Computed values

compound, space group, system, method, remark, result, lab value
hexagonal NaZnP, P-6m2, -, PBEsol, doubtful, average ε∞ 9.023; n∞ (orientational average) 3.004, -
monoclinic Sr2SnS3, C2/c, -, PBEsol, -, average ε∞ 7.476; n∞ (orientational average) 2.734, -
orthorhombic CdPb2S3, Immm, +1.6% biaxial strain in the (001) plane, PBEsol, doubtful, average ε∞ 14.28; n∞ (orientational average) 3.779, -
rhombohedral bismuth(III) selenide, R-3c, -, PBEsol, doubtful, average ε∞ 18.52; n∞ (orientational average) 4.303, "Bi2Se3 (R-3m): electronic permittivity 29 (in the basal plane, 298 K, from oscillator fit, free-carrier term separated, infrared reflectance)"
MgZn4SeTe4, Imm2, -, PBEsol+U, -, average ε∞ 7.842; n∞ (orientational average) 2.800, -
monoclinic CdBiS2Br, C2/m, -, r2SCAN, -, average ε∞ 7.383; n∞ (orientational average) 2.717, -
monoclinic Sc4Se3STe2, C2, +2% biaxial strain in the (010) plane, PBEsol, doubtful, average ε∞ 11.59; n∞ (orientational average) 3.405, -
monoclinic K2CdPbO4, P2/m, -, EV93, -, average ε∞ 4.049; n∞ (orientational average) 2.012, -
tetragonal Ba2HfS4, I4/mmm, -, HLE16, -, average ε∞ 5.699; n∞ (orientational average) 2.387, -
cubic SrTeF6, Fm-3m, -, PBEsol, -, average ε∞ 2.136; n∞ (orientational average) 1.461; signed birefringence (nε − nω) 0.000, -
monoclinic Ca4Sn2Se5S, C2, -, PBEsol, doubtful, average ε∞ 10.44; n∞ (orientational average) 3.231, -
monoclinic InAlSe3, Cc, -, r2SCAN, -, average ε∞ 6.162; n∞ (orientational average) 2.482, -